With BEEF-vdW on rev-vdW-DF2 geometries, we obtain for an ordered monolayer of the thiol C7H8S (R-SH → RS* + H*, R = benzyl, H* on a surface anion) on clean anatase TiO$_2$(101) surface (coverage 3.45 molecules nm⁻², 2 per surface cell) (remark: this kind of calculation missed its lab check; such changes were mostly too negative; protons moved, so the layer isn't quite the equation's product) a ΔWF upon coating (vacuum-level offset, band bending not included) of -1.48 eV.
With r2SCAN+rVV10 on rev-vdW-DF2 geometries, we obtain for an ordered monolayer of the thiol C4H10S (R-SH → RS* + ½ H2, R = butyl) on bare Pd(111) (4.36 molecules per nm², 2 per cell) (remark: this kind of calculation missed its lab check; r2SCAN+rVV10's magnetism here may be an artefact; such changes were mostly too negative) a work function change upon coating of -1.63 eV.
Calculations on an ordered monolayer of the carboxylic acid C12H25NO2 (R-COOH → RCOO* + H*, R = 11-aminoundecyl, H* on a surface anion) on clean monoclinic WO$_3$(001) (coverage 3.69 molecules nm⁻², 2 per surface cell) with r2SCAN+rVV10 on rev-vdW-DF2 geometries (remark: this kind of calculation missed its lab check; such changes were mostly too negative; protons moved, so the layer isn't quite the equation's product) yield a ΔWF upon coating (vacuum-level offset, band bending not included) of -1.88 eV.
Calculations on an ordered monolayer of the thiol C12H10S (R-SH → RS* + ½ H2, R = biphenyl-4-yl) on bare Ni(111) (4.81 molecules per nm², 2 per cell) with rev-vdW-DF2 (remark: this kind of calculation missed its lab check; such changes were mostly too negative) yield a work function change upon coating of -2.03 eV.